* TlHBr2, (100)-oriented film, ca. 7 Å thick, in the ordered crystal's own setting, outermost Br sites occupied by Cl: BEEF-vdW conduction band minimum below the vacuum level 3.33 eV
* Zr3GeO [Cmcm], (100) surface, 3.5 Å film: GGA-PBEsol density of states within about 0.2 eV of the Fermi energy 0.657 states/eV per atom
* ZnLaSi [P63/mmc, No. 194]: GGA-PBEsol cell volume per atom 21.7 Å3/atom
* SrBaGe2 [Pmc21, No. 26]: HSE06 hybrid DFT theoretical energy gap 0.00 eV
* SnPb6S7 [Immm, No. 71], neutral Pb vacancy (site 3 of 3), 28-atom supercell, elemental reference states: GGA-PBEsol (remark: doubtful: it relaxed to a cell whose proportions differ from the given one's by over 8%) defect formation enthalpy ΔHf 1.84 eV
* AlZnZr2 [I4/mmm, No. 139], (1 0 0) surface plane, film thickness 4.3 Å: TASK density of states within about 0.2 eV of the Fermi energy 1.479 states/eV per atom
* AlPSe3 [C2/m, No. 12], neutral Se-on-P antisite, 30-atom supercell, elemental reference states: r2SCAN meta-GGA (remark: doubtful: it includes the strain energy of another functional's geometry) defect formation enthalpy ΔHf 0.91 eV
* CaPd2Sb [Pnma], (110) surface, 7.8 Å film: HISS (remark: doubtful: it includes the strain energy of another functional's geometry) surface formation energy 0.99 J/m2
* Ir2CaB2 [Fddd, No. 70], (0 1 0) surface plane, film thickness 6.9 Å: GGA-PBEsol surface formation energy 2.11 J/m2
* MnK2GeF6 [R-3, No. 148], Al substituting for Ge, site fraction 1/4: r2SCAN meta-GGA lattice parameter along the a axis 6.083 Å, length of lattice vector c 14.19 Å, average of the 6 shortest interatomic distances from the doping site 1.837 Å, relative variation of the volume per atom -2.211 %
* In3Pt2 [P-3m1, No. 164], Hf substituting for In (6-fold site), site fraction 1/18: r2SCAN meta-GGA substitutional energy -0.75 eV
* ZnCuScMg [F-43m, No. 216]: HSE06 hybrid DFT (remark: doubtful: it includes the strain energy of another functional's geometry) E_form -0.26 eV atom⁻¹
* Zn5SrBa4 [P4/mmm, No. 123], (1 1 0) surface plane, film thickness 5.6 Å: GGA-PBEsol electron work function 2.46 eV
* Co4Pd3 [P3m1]: r2SCAN meta-GGA E_form 0.06 eV atom⁻¹
* Ga12PtY4 [Im-3m, No. 229], In substituting for Ga (12-fold site), site fraction 1/24: HSE06 hybrid DFT (remark: doubtful: it includes the strain energy of another functional's geometry) substitutional energy 0.51 eV
* Cu2MgSiS4 [Pmn21, No. 31], Te substituting for Mg, site fraction 1/4: MACE-MPA-0 (machine-learned potential) substitutional energy 4.23 eV